{"formula": "PtAg2", "sg": "P2/m", "xc": "HISS", "average DOS within approximately ±0.4 eV of the Fermi level [states/eV per atom]": 0.272}
{"formula": "Ga2AuTi", "sg": "#123", "xc": "GGA-PBEsol", "average DOS within approximately ±0.4 eV of the Fermi level [states/eV per atom]": 0.472}
{"formula": "ordered InP0.5Sb0.5", "sg": "#2", "case": "point defect Te_P (6-fold site), 1 in 9", "xc": "r²SCAN", "average DOS within approximately ±0.4 eV of the Fermi level [states/eV per atom]": 0.287}
{"formula": "CsCl-type RuV", "case": "point defect Mn_V, 25% Mn", "xc": "GGA-PBEsol", "average DOS within approximately ±0.4 eV of the Fermi level [states/eV per atom]": 1.198, "spin polarization near the Fermi level [%]": -2.21, "total spin moment per cell [μ_B]": 3.406, "maximum site-projected spin moment [μ_B]": 3.071}
{"formula": "PtCu4Ca2Ge3", "sg": "#115", "xc": "GGA-PBEsol", "average DOS within approximately ±0.4 eV of the Fermi level [states/eV per atom]": 0.394}
{"formula": "Sn2AuNi5", "sg": "#40", "case": "point defect V_Au⁰, 48-atom cell", "xc": "GGA-PBEsol", "average DOS within approximately ±0.4 eV of the Fermi level [states/eV per atom]": 0.727}
{"formula": "In2Fe8Zr5Hf", "sg": "#12", "xc": "GGA-PBEsol", "average DOS within approximately ±0.4 eV of the Fermi level [states/eV per atom]": 1.045, "ΔE_mix vs. R-3m Hf3Fe4In and R-3m Zr3Fe4In [meV per atom]": -4.258}
{"formula": "Y4CSeS", "sg": "#74", "xc": "SCAN", "average DOS within approximately ±0.4 eV of the Fermi level [states/eV per atom]": 0.498}
{"formula": "TiPdNi4", "sg": "F-43m", "xc": "HSE12", "average DOS within approximately ±0.4 eV of the Fermi level [states/eV per atom]": 0.437}
{"formula": "CuPt4La2Si3", "sg": "#21", "case": "point defect In_Si (5-fold site), 1 in 9", "xc": "GGA-PBEsol", "average DOS within approximately ±0.4 eV of the Fermi level [states/eV per atom]": 0.493}
{"formula": "WAl4", "sg": "Cm", "xc": "SCAN", "average DOS within approximately ±0.4 eV of the Fermi level [states/eV per atom]": 0.314}
{"formula": "Al2AgSc2", "sg": "#127", "case": "point defect Al_i⁰, 30-atom cell", "xc": "DFT-LDA", "average DOS within approximately ±0.4 eV of the Fermi level [states/eV per atom]": 0.647}
{"formula": "Ta2Se", "sg": "#129", "case": "point defect Au_Ta (14-fold site), 1 in 16", "xc": "r²SCAN", "average DOS within approximately ±0.4 eV of the Fermi level [states/eV per atom]": 0.566}
{"formula": "TaS2", "sg": "R-3m", "case": "Rh substituting for Ta, 1 in 8", "xc": "r2SCAN+D3(BJ)", "average DOS within approximately ±0.4 eV of the Fermi level [states/eV per atom]": 0.403}
{"formula": "Ga3V", "sg": "#139", "case": "point defect Hg_Ga (site 2 of 2), 1 in 27", "xc": "DFT-LDA", "average DOS within approximately ±0.4 eV of the Fermi level [states/eV per atom]": 0.368}
{"formula": "body-centered cubic Nb", "case": "point defect Pd_Nb, 1 in 32", "xc": "HSE", "average DOS within approximately ±0.4 eV of the Fermi level [states/eV per atom]": 1.115}